{"formula": "Ba2Sc2O5", "sg": "Cm, monoclinic", "case": "fluorine on the oxygen site (F_O) (4-fold site), 1-in-20 replacement", "xc": "HSE06", "a [angstrom]": 8.434, "cell length b [angstrom]": 16.34, "c lattice constant [angstrom]": 5.947, "change in cell volume per atom [%]": 0.082}